Calculated properties

| formula | space group | functional | result | lab value |
|---|---|---|---|---|
| F3In | R-3c, rhombohedral | r2SCAN | electronic part of the relative permittivity (εel) 2.23; wavenumber of the lowest optical phonon at the Γ point 119 cm^-1; maximum phonon frequency ω_max at Γ (with NAC) 602 cm^-1 | - |
| F6HfNa2 | P2_1/c, monoclinic | r2SCAN | electronic part of the relative permittivity (εel) 2.05; wavenumber of the lowest optical phonon at the Γ point 31 cm^-1; maximum phonon frequency ω_max at Γ (with NAC) 580 cm^-1 | - |
| Rb4WRe2O12 | P-3 | r2SCAN | electronic part of the relative permittivity (εel) 2.54; wavenumber of the lowest optical phonon at the Γ point 12 cm^-1; maximum phonon frequency ω_max at Γ (with NAC) 1010 cm^-1 | - |
| NaBe4P3 | P-3m1 | r2SCAN | electronic part of the relative permittivity (εel) 7.76 | - |
| MgCdSi2As4 | Pc | r2SCAN | electronic part of the relative permittivity (εel) 9.69 | - |
| Ag4BrCuI4 | I-4, tetragonal | r2SCAN | electronic part of the relative permittivity (εel) 4.86 | - |
| xenotime-type AsO4Sc | - | r2SCAN | electronic part of the relative permittivity (εel) 3.84; wavenumber of the lowest optical phonon at the Γ point 96 cm^-1; maximum phonon frequency ω_max at Γ (with NAC) 951 cm^-1 | - |
| I3P | P6_3, hexagonal | r2SCAN | electronic part of the relative permittivity (εel) 5.18 | - |
| ClLaTe | P4/nmm, tetragonal | r2SCAN | electronic part of the relative permittivity (εel) 7.43; wavenumber of the lowest optical phonon at the Γ point 61 cm^-1; maximum phonon frequency ω_max at Γ (with NAC) 241 cm^-1; wavenumber of the lowest infrared-active vibration 94 cm^-1; static birefringence 0.54 | - |
| Ta(TeO3)2Cl | R-3m | r2SCAN | electronic part of the relative permittivity (εel) 4.49 | - |
| O2Si | P6/mmm, hexagonal | HSE06 | electronic part of the relative permittivity (εel) 1.94; wavenumber of the lowest optical phonon at the Γ point 56 cm^-1; maximum phonon frequency ω_max at Γ (with NAC) 1310 cm^-1 | O2Si (amorphous): electronic permittivity = 2.15 (high-frequency dielectric constant) |
| GaNaO2 | R-3m, rhombohedral | r2SCAN | electronic part of the relative permittivity (εel) 3.30; lowest optical phonon frequency 174 cm^-1; maximum phonon frequency ω_max at Γ (with NAC) 627 cm^-1; 1/ε∞ − 1/ε_0 0.206 | - |
| Cl5Cs3Sr | Cm, monoclinic | PBEsol | electronic part of the relative permittivity (εel) 2.72; wavenumber of the lowest optical phonon at the Γ point 34 cm^-1; maximum phonon frequency ω_max at Γ (with NAC) 204 cm^-1 | - |
| BaFI | Pnma, orthorhombic | r2SCAN | electronic part of the relative permittivity (εel) 3.18; lowest optical phonon frequency 36 cm^-1; maximum vibrational wavenumber 312 cm^-1 | - |
| F6GaLu | R-3, rhombohedral | r2SCAN | electronic part of the relative permittivity (εel) 2.11; wavenumber of the lowest optical phonon at the Γ point 99 cm^-1; maximum phonon frequency ω_max at Γ (with NAC) 635 cm^-1 | - |
| Cs2AgLaCl6 | Fm-3m | r2SCAN | electronic part of the relative permittivity (εel) 3.00 | - |
| B2Na3O6Y | P2_1/c, monoclinic | r2SCAN | electronic part of the relative permittivity (εel) 2.64; wavenumber of the lowest optical phonon at the Γ point 64 cm^-1; maximum phonon frequency ω_max at Γ (with NAC) 1419 cm^-1; mean polar phonon frequency 116 cm^-1 | - |
| Bi8GaB23S48 | P1 | r2SCAN | electronic part of the relative permittivity (εel) 5.41 | - |
| zircon-type O4PSc | I4_1/amd, tetragonal | r2SCAN | electronic part of the relative permittivity (εel) 3.55; lowest optical phonon frequency 125 cm^-1; maximum phonon frequency ω_max at Γ (with NAC) 1203 cm^-1; largest principal refractive index 1.97; largest principal value of Z*(Sc) 4.13 e | - |
| Be2F6LiNa | C2/c, monoclinic | r2SCAN | electronic part of the relative permittivity (εel) 1.90 | - |
| B3BiS6 | R3, rhombohedral | r2SCAN | electronic part of the relative permittivity (εel) 5.40 | - |
| tetradymite-type Sb2Te2S | R-3m | r2SCAN | electronic part of the relative permittivity (εel) 21.18; wavenumber of the lowest optical phonon at the Γ point 39 cm^-1; maximum phonon frequency ω_max at Γ (with NAC) 226 cm^-1; mean polar phonon frequency 73 cm^-1 | - |
| BiPaO4 | I41/amd | r2SCAN | electronic part of the relative permittivity (εel) 6.40; lowest optical phonon frequency 74 cm^-1; maximum phonon frequency ω_max at Γ (with NAC) 633 cm^-1 | - |
| Cs2Sr2W3O12 | P213 | r2SCAN | electronic part of the relative permittivity (εel) 2.53; wavenumber of the lowest optical phonon at the Γ point -39 cm^-1; maximum phonon frequency ω_max at Γ (with NAC) 975 cm^-1 | - |